DFT results

DFT-PBE run on LiMg14Sn (Amm2) finished: density of states within about 0.4 eV of the Fermi level = 0.396 states/eV per atom
DFT (LDA) run on Al6N3As2P (P31m) finished: density of states within about 0.4 eV of the Fermi level = 0.082 states/eV per atom, energy of mixing from Al2NP and Al2NAs in the P3m1 structure = 1.527 meV/atom
DFT-PBE run on titanium aluminide (TiAl) (P-6m2), (11-20) face, 5.8 Å slab finished: surface energy = 1.46 J/m2
DFT-r2SCAN run on TiVC2 (P4/mmm) finished: volume = 9.5 Å³/atom
DFT-PBEsol run on Hf4NiP (hafnium nickel phosphide) (P4/mcc), (101) face, 4.0 Å slab finished: surface energy = 2.01 J/m2
DFT-r2SCAN run on YLuTa2O8 (P2), Hf substituting for Ta (site 2 of 2), 1 in 4 finished: lattice constant a = 5.128 Å, lattice constant b = 5.404 Å, lattice constant c = 5.281 Å, mean distance from the doped site to its 6 nearest neighbours = 2.096 Å, change in volume per atom = 0.015 %
PBE+D3(BJ) run on 3R-indium monoselenide, sulfur substitutional on selenium (S_{Se}) (site 1 of 2), on 1 of 14 sublattice sites finished: lattice constant a = 4.026 Å, lattice constant c = 24.87 Å, mean distance from the doped site to its 3 nearest neighbours = 2.550 Å, change in volume per atom = -0.731 %
PBEsol+D3(BJ) run on MgZn3O4 (magnesium zinc oxide) (Pm), neutral zinc vacancy (V_{Zn}) (site 3 of 3), supercell of 32 atoms finished: net spin moment of the cell = 2 μB, largest spin moment on one atom = 0.297 μB